DFT results

Calculations on Ca3SnI8 in P3m1 (biaxial ε_∥ = +1%, (0001) plane) with rev-vdW-DF2 yield an electron effective mass of 0.41 m₀.

With DFT (PBEsol), we obtain for ordered Hf0.5Ti0.5GeO4 in C2/m (biaxial ε_∥ = -1%, (010) plane) an electron effective mass of 0.47 m₀.